{"compound": "NiRu₂Ir₃", "space_group": "P2₁/m", "method": "r2SCAN meta-GGA", "unscreened Drude plasma frequency ħω_p [eV]": 4.90, "lowest bare plasma energy over all polarisations [eV]": 4.35, "localized surface plasmon resonance quality factor −ε1/ε2 at 633 nm": 0.64, "fraction of incident sunlight absorbed by an opaque specimen [%]": 21, "fraction of daylight transmitted by a 10-nm-thick film [%]": 8, "energy width ΔE of the hyperbolic window [eV]": 0.00}